DFT results

With MS1, we obtain for an Ag dopant on a Mg site in MgGeP2 (I-42d, tetragonal) (1 in 10) a M_tot per cell of 0.998 μ_B and a maximum spin magnetic moment on a single atom of 0.153 μ_B.